Computed values

- BaAgF6(010) surface in #12, 3.8 Å thick: DFT (PBEsol) density of states N(E) averaged over approximately EF ± 0.2 eV 0.351 states/eV per atom
- Sr2PdZn in R3m, neutral Pd-on-Zn antisite, 28-atom cell: hybrid DFT (HSE06) density of states N(E) averaged over approximately EF ± 0.4 eV 0.506 states/eV per atom